First-principles data

At the r²SCAN level, $\mathrm{Ta_{Fe}}$ in tetragonal Fe-Pt compound FePt$_3$ (P4/mmm) (1/8 substitution) shows an electronic density of states near the Fermi level (within about 0.4 eV) of 0.685 states/eV per atom, a spin polarization near the Fermi level of -2.88 %, a net μ$_{spin}$ per cell of 5.206 Bohr magnetons and a largest atomic spin magnetic moment of 3.548 Bohr magnetons.
According to PBEsol+D3, K4OBr2 (I4/mmm) has a computed energy gap of 1.03 eV.
According to HSE, tetragonal Rh-Pd compound RhPd$_3$ (I4/mmm) has an electronic density of states near the Fermi level (within about 0.4 eV) of 0.577 states/eV per atom, a spin polarization near the Fermi level of -70.54 % and a largest atomic spin magnetic moment of 1.586 Bohr magnetons.
At the r²SCAN level, cubic cesium indium chromium iodide Cs$_2$InCrI$_6$ (Fm$\bar{3}$m) (remark: not the ground state) shows a cell volume per atom of 43.2 Å³/atom.
At the r²SCAN+D3(BJ)-ATM level, monoclinic magnesium beryllium selenide MgBeSe$_2$ (010) (Cm) (9.6 Å thick film) shows an ionization potential (IP) of 6.22 eV.
According to GGA-PBEsol, Rb substituting for Ba in rock-salt BaO (Fm-3m) (1 in 27) has a substitution energy of 3.34 eV.
At the DFT-LDA level, $\mathrm{Vac_{Al}}^{×}$ (site 1 of 2) in monoclinic indium gallium aluminum arsenide In$_5$GaAl$_2$As$_8$ (Pm) (32-site supercell, all Δμ = 0 relative to the elemental phases) (remark: doubtful: it includes the strain energy of another functional's geometry) shows a defect formation energy of 3.92 eV.
According to DFT-LDA, orthorhombic Ag-Cu-Au-Sn compound AgCuAu$_2$Sn$_2$ (010) (Cmme) (19.9 Å thick film) has an electronic density of states near the Fermi level (within about 0.2 eV) of 0.378 states/eV per atom.
At the r²SCAN level, orthorhombic ordered Hg$_{0.5}$Zn$_{0.5}$S (010) (Pna2$_1$) (4.0 Å thick film) shows an ionization potential (IP) of 6.23 eV.
In experiments on undoped Cu2O (Pn-3m), the band gap is 2.17 eV. According to LDA+U, $\mathrm{Te_{Cu}}$ in cubic copper oxide Cu$_2$O (Pn$\bar{3}$m) (1/16 substitution) has a computed max. energy gap near E$_F$ of 0.276 eV and a computed highest occupied to lowest unoccupied eigenvalue gap of 0.000 eV.
According to r²SCAN, $\mathrm{In_{B}}$ in tetragonal NaBTiO$_4$ (I$\bar{4}$) (1/5 substitution) has an a of 4.916 angstrom, a unit-cell edge length c of 7.716 angstrom, a ⟨d⟩ from the doped site to its 4 NNs of 2.024 angstrom and a per-atom volume change ΔV/V$_0$ of 5.743 %.
At the r²SCAN level, $\mathrm{Sr_{Ba}}$ in hexagonal barium rhodium germanide BaRh$_3$Ge$_2$ (P6/mmm) (1/6 substitution) shows an a of 5.852 angstrom, a unit-cell edge length c of 3.678 angstrom, a ⟨d⟩ from the doped site to its 20 NNs of 3.435 angstrom and a per-atom volume change ΔV/V$_0$ of -0.615 %.
At the r²SCAN+rVV10 level, a two-dimensional crystal of monoclinic ordered GaSe$_{0.5}$S$_{0.5}$ (Pm) (1 ML) shows an ionization potential (IP) of 6.24 eV.
At the GGA-PBEsol level, a slab model of the (10$\bar{1}$0) surface of V-W compound V$_2$W (≈11-Å-thick layer, film plane {211} in the underlying cubic frame, outermost V exchanged for Cr) shows a nearest-neighbor distance averaged over all atoms of 2.410 angstrom, a thickness excluding van der Waals radii of 9.184 angstrom and a first-neighbor distance from a substitutional site to the film's host atoms of 2.219 angstrom.
At the HISS level, cubic Hf-Ir-Co-Al compound HfIrCoAl (110) (F$\bar{4}$3m) (8.7 Å thick film) shows a computed energy gap of 0.00 eV.
According to AM05, $\mathrm{Vac_{Sr}}^{×}$ (next to 6 Pd and 2 Si) in triclinic strontium palladium silicide Sr$_3$Pd$_3$Si (P$\bar{1}$) (28-site supercell, all Δμ = 0 relative to the elemental phases) (remark: doubtful: it includes the strain energy of another functional's geometry) has a defect formation energy of 2.68 eV.